Calculated properties

SCAN run on CuAgAl2Se4 [#82] (remark: doubtful: it includes the strain energy of another functional's geometry) finished: energy of mixing ΔE_mix (reference states: AgAlSe2 and CuAlSe2, both in space group I-42d) = 10.71 meV/atom